As4 Ba2 Co3 Ir1 [No. 21] | BLYP | total magnetic moment per atom 0.15 μ_B/atom
VTa5Pt2 [P-4m2] | WC | total magnetic moment per atom 0.07 μ_B/atom
Co1 Ir1 Mn1 Si1 [No. 216], pressure: 12 GPa | PBEsol | total magnetic moment per atom 1.25 μ_B/atom
Cd1 I4 V1 [No. 12] | r2SCAN | total magnetic moment per atom 0.50 μ_B/atom